DFT results

Within rev-vdW-DF2, a parallel bilayer of GaSe sliding from AbbA BccB to AbbA CaaC stacking (at -4% biaxial strain, sites lettered from the bottom, anions in capitals) (remark: not checked against measurements; sensitive to the choice of valence shells) is found to have an interlayer binding energy of 16.06 meV/Å², a sliding barrier of 11.50 meV per unit cell, a sliding barrier per area of 1.007 meV/Å² and a peak interlayer shear stress of 242 MPa.

a bilayer of ZrSSe (Se-Zr-S from the bottom) on GaSe sliding from AbbA BaC to AbbA CbA stacking (site letters run upward, cations lowercase and anions uppercase, layers constrained to equal in-plane lattice constants) was studied in optB86b-vdW (remark: not checked against measurements; sensitive to the choice of valence shells), where its interlayer binding energy (in AbbA CbA stacking) equals 21.05 meV/Å², its sliding barrier (out of AbbA CbA stacking) equals 25.60 meV per unit cell, its sliding barrier per area (out of AbbA CbA stacking) equals 2.112 meV/Å², its sliding barrier (out of AbbA BaC stacking) equals 6.97 meV per unit cell and its peak interlayer shear stress (out of AbbA CbA stacking) equals 433 MPa.